DFT results

TiVGeC (space group P63mc), (20-21) surface
functional: DFT-r2SCAN
surface energy: 1.92 J/m²

La3AlO (lanthanum aluminum oxide) (space group Pm-3m), (110) surface
functional: DFT-r2SCAN
surface energy: 1.08 J/m²

Zr4TlC3 (space group R-3m), (01-18) surface
functional: DFT-r2SCAN
surface energy: 1.60 J/m²

Sc4HfN4 (space group R-3m), (10-14) surface
functional: DFT-r2SCAN
surface energy: 1.87 J/m²

cubic thorium oxide, (110) surface
functional: r2SCAN+rVV10
surface energy: 1.47 J/m²

Ti-Cu-Ga compound Ti5CuGa3 (space group P63/mcm), (11-22) surface
functional: DFT-r2SCAN
surface energy: 1.82 J/m²

In3Se4 (indium selenide) (space group I-42m), (211) surface
functional: r2SCAN+rVV10
surface energy: 0.26 J/m²

Zr-Zn-Sn compound Zr5ZnSn3 (space group P63/mcm), (0001) surface
functional: DFT-r2SCAN
surface energy: 1.64 J/m²